[HSE] ordered Hf0.5Zr0.5O2 (Pc, No. 7), complex of a lanthanum-for-zirconium substitution and an oxygen monovacancy (LaZr–VO), polar orthorhombic phase, Hf and Zr in alternate (001) planes, charge 0, spin 1/2, on the O site with 1 Hf and 2 Zr at a mean 2.11 Å, about C1 symmetry, nucleus: O with 2 Zr at 2.05 to 2.28 Å and 2 Hf at 2.13 to 2.25 Å, 5.48 Å from the atom with the most spin: net p spin on the atom (in its PAW sphere) = 0.007 electrons